monoclinic ZrO2, (F_i–Ga_Zr) defect complex, charge -1, spin 1/2, about C1 symmetry, nucleus: O with 1 O at 2.07 Å and 3 Zr at 2.22 to 2.27 Å, part of the defect and with the most spin; HSE06 (remark: this charge is never the stable one); ¹⁷O A_iso: -55.7 MHz; ¹⁷O dipolar hyperfine coupling T (A∥ = a_iso + 2T): -100 MHz; ¹⁷O quadrupolar coupling constant CQ: -9.36 MHz; nuclear quadrupole coupling asymmetry η: 0.15; site spin magnetisation (Voronoi-cell integration): 0.628 electrons; spin-up minus spin-down s occupation in the atom's PAW sphere: 0.011 electrons
ordered Hf0.5Zr0.5O2 (space group Pc), (Va_O–Si_Hf) defect complex, polar orthorhombic phase, Hf and Zr in alternate (001) planes, charge +1, spin 1/2, on the O site with 2 Hf and 2 Zr at a mean 2.19 Å, about C1 symmetry, nucleus: O with 2 Hf at 2.14 to 2.20 Å and 2 Zr at 2.15 to 2.26 Å, 2.2 Å from the atom with the most spin; PBEsol on HSE06 geometries (remark: this charge is never the stable one); ¹⁷O A_iso: -8.27 MHz; ¹⁷O dipolar hyperfine coupling T (A∥ = a_iso + 2T): -3.24 MHz; ¹⁷O quadrupolar coupling constant CQ: -1.19 MHz; site spin magnetisation (Voronoi-cell integration): 0.055 electrons